- BaNiVS3 (Cmcm): DFT (r2SCAN) crystal density 4.76 g/cm3, E_hull (compound itself excluded from the hull) 29 meV per atom, cohesion energy 4.78 eV per atom, DOS at E_F 0.40 per eV per atom
- cinnabar-type HgSe: r2SCAN+rVV10 crystal density 8.89 g/cm3, E_hull (compound itself excluded from the hull) -157 meV per atom, cohesion energy 1.98 eV per atom; vs observed: HgSe (F-43m): cohesive energy 1.82 eV per atom (298 K); HgSe (tiemannite, F-43m): density 8.266 g/cm³
- Pd4AuHg2Sn (P4/mmm): DFT (r2SCAN) crystal density 13.82 g/cm3, E_hull (compound itself excluded from the hull) 23 meV per atom, cohesion energy 3.30 eV per atom, DOS at E_F 0.39 per eV per atom
- SrNiSi2 (Cmcm): DFT (r2SCAN) crystal density 4.61 g/cm3, cohesion energy 4.47 eV per atom, DOS at E_F 0.45 per eV per atom
- Al3AsO6 (R-3): r2SCAN+rVV10 crystal density 4.01 g/cm3, E_hull (compound itself excluded from the hull) 17 meV per atom, cohesion energy 5.98 eV per atom
- CsCaZrF7 (Cmcm): DFT (r2SCAN) crystal density 3.89 g/cm3, E_hull (compound itself excluded from the hull) -8 meV per atom, cohesion energy 5.43 eV per atom
- Mg5In (R3): DFT (r2SCAN) crystal density 2.81 g/cm3, E_hull (compound itself excluded from the hull) 54 meV per atom, cohesion energy 1.85 eV per atom, DOS at E_F 0.39 per eV per atom
- Co3Be3BP2 (P-62m): DFT (r2SCAN) crystal density 5.59 g/cm3, E_hull (compound itself excluded from the hull) 222 meV per atom, cohesion energy 4.44 eV per atom, DOS at E_F 0.23 per eV per atom
- CoO (P63/mmc): r2SCAN+U crystal density 6.42 g/cm3, E_hull (compound itself excluded from the hull) 22 meV per atom; vs observed: CoO (Fm-3m): density 6.438 g/cm³ (298 K)
- MnVSiO5 (Cc): r2SCAN+U crystal density 3.87 g/cm3, E_hull (compound itself excluded from the hull) 56 meV per atom
- Zr4Ti3W5 (Amm2): DFT-PBE crystal density 10.59 g/cm3, cohesion energy 6.93 eV per atom, DOS at E_F 1.56 per eV per atom
- cotunnite-type SrCl2 (Pnma): DFT-PBE crystal density 3.28 g/cm3, E_hull (compound itself excluded from the hull) 26 meV per atom, cohesion energy 4.00 eV per atom; vs observed: SrCl2 (Fm-3m): cohesive energy 295.2 kcal/mol; SrCl2 (fluorite, Fm-3m): density 3.052 g/cm³ (300 K, X-ray density)
- USeS (P-62m): DFT (r2SCAN) crystal density 8.72 g/cm3, E_hull (compound itself excluded from the hull) 24 meV per atom, cohesion energy 5.35 eV per atom
- Li3PtBi (R3m): DFT (r2SCAN) crystal density 8.22 g/cm3, E_hull (compound itself excluded from the hull) 82 meV per atom, cohesion energy 3.06 eV per atom, DOS at E_F 0.25 per eV per atom
- Li2MnBr4 (Cmmm): r2SCAN+rVV10 crystal density 3.99 g/cm3, E_hull (compound itself excluded from the hull) -1 meV per atom, cohesion energy 3.32 eV per atom
- Zr4TcB2As (P4/mbm): DFT (r2SCAN) crystal density 7.15 g/cm3, E_hull (compound itself excluded from the hull) 108 meV per atom, cohesion energy 6.32 eV per atom, DOS at E_F 0.12 per eV per atom
- CsAgGeF6 (P312): DFT (r2SCAN) crystal density 3.94 g/cm3, E_hull (compound itself excluded from the hull) 23 meV per atom, cohesion energy 3.92 eV per atom
- BiFeO3 (Cm): r2SCAN+U crystal density 7.01 g/cm3, E_hull (compound itself excluded from the hull) 140 meV per atom; vs observed: BiFeO3 (rhombohedral R3c): density 8.33 g/cm³ (powder, X-ray density, XRD Rietveld)
- BaPdTe (P63/mmc): DFT (r2SCAN) crystal density 6.99 g/cm3, cohesion energy 4.16 eV per atom
- PbAl2S4 (Cccm): r2SCAN+rVV10 crystal density 4.03 g/cm3, E_hull (compound itself excluded from the hull) 13 meV per atom, cohesion energy 4.39 eV per atom; vs observed: PbAl2S4 (tetragonal): density 4.05 g/cm³ (X-ray density)
- Mg2HgZnPo4 (Pmn21): r2SCAN+rVV10 crystal density 6.74 g/cm3, E_hull (compound itself excluded from the hull) 28 meV per atom, cohesion energy 2.40 eV per atom
- Co3V3O8 (R-3m): DFT (r2SCAN) crystal density 5.35 g/cm3, E_hull (compound itself excluded from the hull) 7 meV per atom, cohesion energy 5.67 eV per atom
- NiPtS2 (P42/m): DFT-PBE crystal density 8.19 g/cm3, cohesion energy 4.47 eV per atom, DOS at E_F 0.19 per eV per atom
- Ti3Ni4 (P-6m2): DFT (r2SCAN) crystal density 7.04 g/cm3, E_hull (compound itself excluded from the hull) 162 meV per atom, cohesion energy 4.92 eV per atom, DOS at E_F 0.86 per eV per atom